First-principles data

Within HSE06 on r2SCAN+rVV10 geometries, an unsupported (110) nanosheet comprising 8 cationic layers of t-ZrO₂ (P42/nmc) (2 adsorbed H₂O per face per 26 Å² surface unit cell, indices based on a 3.6 × 3.6 × 5.2 Å unit cell) (remark: the same calculation in r2SCAN+rVV10 missed its lab check; the bare film is only metastable) is found to have an energy change from the bare film (per H2O taken up, negative if favorable) of -1.494 eV.

Within LDA on r2SCAN+rVV10 geometries, a free-standing (101) film of 8 cation layers cut from polar orthorhombic (Pca21) Hf0.5Zr0.5O2 (polar axis c, Hf and Zr in alternate planes, 1×2 cell, with 1 × (OH⁻ added on the positive face and H⁺ added on the negative face) per 74 Å² cell) (remark: not checked against measurements; includes the effect of the field from its faces' net charge; the bare film is only metastable) is found to have an energy change from the bare film (per pair of charges put on the faces, taking up H2O, negative if favorable) of -3.449 eV.